compound & symmetry & case & functional & mean atomic volume [Å³ per atom] \\
\hline
GaAl$_{3}$BP$_{5}$ & R3m & - & DFT (r2SCAN) & 18.7 \\
Hf$_{2}$Pt$_{3}$Ni$_{3}$ & Pmmm & - & MACE-MPA-0 (machine-learned potential) & 14.7 \\
Ti$_{4}$V$_{2}$Ge$_{5}$ & Ibam & - & hybrid DFT (HSE06) & 14.9 \\
SrGeF & R$\bar{3}$m & - & PBEsol+D3 & 20.4 \\
Cu$_{2}$AuGaSe$_{4}$ & I$\bar{4}$2m & -1% biaxial strain parallel to (100) & DFT (r2SCAN) & 22.1 \\
Zr$_{2}$Nb$_{2}$B$_{3}$ & C2/m & - & hybrid DFT (HSE06) & 15.0 \\
HfRhP & Pnma & +3% biaxial strain parallel to (001) & DFT (r2SCAN) & 15.5 \\
FeCuNi$_{3}$ & Imm2 & - & PET-OMat-S (machine-learned potential) & 11.1 \\
COS & R3m & - & SevenNet-l3i5+D3(BJ) (machine-learned potential) & 21.0 \\
CSe$_{2}$ & P4$_{2}$/mnm & under 1 GPa pressure & rVV10 & 26.8 \\
Rh$_{3}$Zn & Imm2 & +0.75% biaxial strain parallel to (100) & DFT-PBEsol & 13.6 \\
TaRu$_{5}$Al$_{4}$ & P4/mmm & - & DFT (r2SCAN) & 13.9 \\